transition-state theory on r²SCAN+rVV10 gives tetraisopropoxohafnium adsorbed on clean Ru(0001) surface (in-plane cell area 1.57 nm²) an Arrhenius Ea for molecular desorption at 250 °C of 3.54 eV, a log10 of the pre-exponential factor for molecular desorption in s⁻¹ at 250 °C of 22.3, a decadic logarithm of the molecular desorption rate constant in s⁻¹ at 150 °C of -19.9, a decadic logarithm of the molecular desorption rate constant in s⁻¹ at 250 °C of -11.8, a decadic logarithm of the molecular desorption rate constant in s⁻¹ at 350 °C of -6.3 and a decadic logarithm of the molecular desorption rate constant in s⁻¹ at 450 °C of -2.4.
transition-state theory on optB88-vdW//r²SCAN+rVV10 gives isopropoxodimethylaluminium adsorbed on amorphous Si3N4 with surface densities of 4.3 NH2 and 4.3 NH per nm² (in-plane cell area 1.16 nm²) (remark: not checked against measurements; one patch of a glass that a learned potential made; the slab has a lower form) an Arrhenius Ea for molecular desorption at 250 °C of 1.88 eV, a decadic logarithm of the molecular desorption rate constant in s⁻¹ at 150 °C of -2.1, a decadic logarithm of the molecular desorption rate constant in s⁻¹ at 250 °C of 2.2, a decadic logarithm of the molecular desorption rate constant in s⁻¹ at 350 °C of 5.1 and a decadic logarithm of the molecular desorption rate constant in s⁻¹ at 450 °C of 7.2.
transition-state theory on rev-vdW-DF2//r²SCAN+rVV10 gives (cyclopentadienyl)tris(dimethylamido)hafnium adsorbed on a full inhibitor layer of C6H6 (bound by C6H6 → C6H5* + ½ H2; 2.7 per nm²), less one molecule per cell, on clean W(110) surface (in-plane cell area 1.48 nm²) (remark: not checked against measurements; with estimated vibrations) an Arrhenius Ea for molecular desorption at 250 °C of 1.86 eV, a decadic logarithm of the molecular desorption rate constant in s⁻¹ at 150 °C of 1.9, a decadic logarithm of the molecular desorption rate constant in s⁻¹ at 250 °C of 6.1 and a decadic logarithm of the molecular desorption rate constant in s⁻¹ at 350 °C of 9.0.
transition-state theory on HSE06-D3(BJ)//r²SCAN+rVV10 predicts that MoCl5 adsorbed on a full inhibitor layer of bis(dimethylamino)dimethylsilane (bound by SiMe2(NMe2)2 + H* → SiC4H12N* + C2H7N; 2.0 per nm²) on amorphous TiO2 with 4.1 OH per nm² (1.46 nm² cell) (remark: not checked against measurements; its electronic state is in doubt; one patch of a glass that a learned potential made; the adsorbed precursor is ionized, so this holds only at about one per cell; with estimated vibrations) has an Arrhenius Ea for molecular desorption at 400 °C of 0.73 eV, a decadic logarithm of the molecular desorption rate constant in s⁻¹ at 250 °C of 9.5, a decadic logarithm of the molecular desorption rate constant in s⁻¹ at 400 °C of 11.1 and a decadic logarithm of the molecular desorption rate constant in s⁻¹ at 550 °C of 12.1.
transition-state theory on r²SCAN+rVV10 predicts that (tert-butyl)(dimethylamino)dimethylsilane adsorbed on amorphous HfO2 surface with an OH density of 6.7 nm⁻² (in-plane cell area 1.19 nm²) (remark: not checked against measurements; one patch of a glass that a learned potential made) has an Arrhenius Ea for molecular desorption at 250 °C of 1.08 eV, a log10 of the pre-exponential factor for molecular desorption in s⁻¹ at 250 °C of 19.3, a decadic logarithm of the molecular desorption rate constant in s⁻¹ at 150 °C of 6.5, a decadic logarithm of the molecular desorption rate constant in s⁻¹ at 250 °C of 8.9, a decadic logarithm of the molecular desorption rate constant in s⁻¹ at 350 °C of 10.6 and a decadic logarithm of the molecular desorption rate constant in s⁻¹ at 450 °C of 11.8.
transition-state theory on optB88-vdW//r²SCAN+rVV10 predicts that tricarbonyl(trimethylenemethane)ruthenium adsorbed on a full inhibitor layer of ethanol (bound by EtOH + OH* → C2H5O* + H2O; 5.4 per nm²), less one molecule per cell, on amorphous Al2O3 surface with an OH density of 7.2 nm⁻² (in-plane cell area 1.11 nm²) (remark: not checked against measurements; one patch of a glass that a learned potential made; the slab has a lower form; with estimated vibrations) has an Arrhenius Ea for molecular desorption at 250 °C of 0.95 eV, a decadic logarithm of the molecular desorption rate constant in s⁻¹ at 150 °C of 7.3, a decadic logarithm of the molecular desorption rate constant in s⁻¹ at 250 °C of 9.5 and a decadic logarithm of the molecular desorption rate constant in s⁻¹ at 350 °C of 11.0.
transition-state theory on r²SCAN+rVV10 predicts that tricarbonyl(trimethylenemethane)ruthenium adsorbed on a full inhibitor layer of methanesulfonic acid (bound by MeSO3H + OH* → CH3SO3* + H2O; 3.4 per nm²), less one molecule per cell, on amorphous SiO2 surface with an OH density of 4.1 nm⁻² (in-plane cell area 1.45 nm²) (remark: not checked against measurements; one patch of a glass that a learned potential made; the slab has a lower form; with estimated vibrations) has an Arrhenius Ea for molecular desorption at 250 °C of 0.72 eV, a log10 of the pre-exponential factor for molecular desorption in s⁻¹ at 250 °C of 17.6, a decadic logarithm of the molecular desorption rate constant in s⁻¹ at 150 °C of 8.9, a decadic logarithm of the molecular desorption rate constant in s⁻¹ at 250 °C of 10.6 and a decadic logarithm of the molecular desorption rate constant in s⁻¹ at 350 °C of 11.7.
transition-state theory on rev-vdW-DF2//r²SCAN+rVV10 predicts that Mo(C6H6)2 adsorbed on a full inhibitor layer of acetic acid (bound by AcOH → C2H3O2* + ½ H2; 5.6 per nm²), less one molecule per cell, on bare TiN(100) (1.78 nm² cell) (remark: not checked against measurements; a structure isn't fully relaxed; with estimated vibrations) has an Arrhenius Ea for molecular desorption at 250 °C of 0.74 eV, a decadic logarithm of the molecular desorption rate constant in s⁻¹ at 150 °C of 7.6, a decadic logarithm of the molecular desorption rate constant in s⁻¹ at 250 °C of 9.3 and a decadic logarithm of the molecular desorption rate constant in s⁻¹ at 350 °C of 10.4.
transition-state theory on rev-vdW-DF2//r²SCAN+rVV10 gives MoCl5 adsorbed on a full inhibitor layer of diethyl sulfide (bound by Et2S → C2H5S* + C2H5*; 2.6 per nm²) on clean Mo(110) surface (in-plane cell area 1.54 nm²) (remark: not checked against measurements; the inhibitors move aside, over an unknown barrier; with estimated vibrations) an Arrhenius Ea for molecular desorption at 400 °C of 4.18 eV, a decadic logarithm of the molecular desorption rate constant in s⁻¹ at 250 °C of -22.2, a decadic logarithm of the molecular desorption rate constant in s⁻¹ at 400 °C of -13.2 and a decadic logarithm of the molecular desorption rate constant in s⁻¹ at 550 °C of -7.5.
transition-state theory on r²SCAN+rVV10 predicts that bis(cyclopentadienyl)dihydridomolybdenum adsorbed on clean Co(0001) surface (in-plane cell area 0.84 nm²) (remark: crowded by its periodic images; the adsorbed molecule has a nearly broken bond) has an Arrhenius Ea for molecular desorption at 250 °C of 2.13 eV, a log10 of the pre-exponential factor for molecular desorption in s⁻¹ at 250 °C of 17.8, a decadic logarithm of the molecular desorption rate constant in s⁻¹ at 150 °C of -7.6, a decadic logarithm of the molecular desorption rate constant in s⁻¹ at 250 °C of -2.7, a decadic logarithm of the molecular desorption rate constant in s⁻¹ at 350 °C of 0.6 and a decadic logarithm of the molecular desorption rate constant in s⁻¹ at 450 °C of 2.9.
transition-state theory on r²SCAN+rVV10 gives MoO2Cl2 adsorbed on bare cubic TaN(100), distorted (in-plane cell area 1.54 nm²) (remark: not checked against measurements; the ideal slab's distortion is peculiar to this cell) an Arrhenius Ea for molecular desorption at 250 °C of 6.65 eV, a log10 of the pre-exponential factor for molecular desorption in s⁻¹ at 250 °C of 19.6, a decadic logarithm of the molecular desorption rate constant in s⁻¹ at 150 °C of -59.7, a decadic logarithm of the molecular desorption rate constant in s⁻¹ at 250 °C of -44.5, a decadic logarithm of the molecular desorption rate constant in s⁻¹ at 350 °C of -34.2 and a decadic logarithm of the molecular desorption rate constant in s⁻¹ at 450 °C of -26.8.
transition-state theory on optB88-vdW//r²SCAN+rVV10 gives (2,4-dimethylpentadienyl)(ethylcyclopentadienyl)ruthenium adsorbed on amorphous Ta2O5 surface with an OH density of 4.7 nm⁻² (in-plane cell area 1.27 nm²) (remark: not checked against measurements; one patch of a glass that a learned potential made; the slab has a lower form) an Arrhenius Ea for molecular desorption at 250 °C of 1.48 eV, a decadic logarithm of the molecular desorption rate constant in s⁻¹ at 150 °C of 1.1, a decadic logarithm of the molecular desorption rate constant in s⁻¹ at 250 °C of 4.5, a decadic logarithm of the molecular desorption rate constant in s⁻¹ at 350 °C of 6.8 and a decadic logarithm of the molecular desorption rate constant in s⁻¹ at 450 °C of 8.4.